First-principles data

Sc2Co2Ga3 [C2/m] / r²SCAN / DOS(E_F) 0.47 per eV per atom
Na4 O5 Te1 [P-1, No. 2] / r²SCAN / elastic stiffness constant C45 9.4 GPa / elastic stiffness constant C46 -1.7 GPa / elastic stiffness constant C56 -1.6 GPa
Au1 Ca2 Rh1 [P4/mmm, No. 123] / r²SCAN / distance between the nearest calcium and rhodium atoms 2.96 Å / distance between the nearest calcium and gold atoms 3.12 Å
Ti2VO6 [P42/mnm] / r²SCAN+U / average QTAIM charge of Ti 2.42 e / average QTAIM charge of V 2.26 e / average QTAIM charge of O -1.18 e
Ti6CoPd5 [C2/m] / r²SCAN / principal EFG component V_zz at the Co site -4.87 ×10²¹ V/m² / EFG asymmetry parameter η at the Co site 0.49 / Co quadrupolar coupling magnitude 49.5 MHz / highest Co NQR frequency 10.3 MHz
C13H12F2N2O4 [Pc] / r²SCAN+rVV10 shifted to the HSE06 gap / threshold energy for direct absorption of 1 per micrometer 4.45 eV / computed absorption threshold measured from the band-gap energy 0.40 eV / threshold energy for direct absorption of 10 per micrometer 4.64 eV / α_dir(589 nm) 0.00 per μm / maximum theoretical PV efficiency for a 0.5-micrometer-thick absorber (direct absorption only) 0.0 %
Bi1 Ga1 In5 [P4/mmm, No. 123] / r²SCAN / real permittivity ε′ at 633 nm -34 / imaginary part of the relative permittivity at 633 nm 21
Ca2 Co1 O6 Sb1 [P21/m, No. 11] / r²SCAN+U / largest magnetic moment from the spin density integrated over an atomic sphere 2.97 Bohr magnetons / energy of the most stable non-altermagnetic spin configuration with respect to the most stable altermagnetic one -4.5 meV per magnetic atom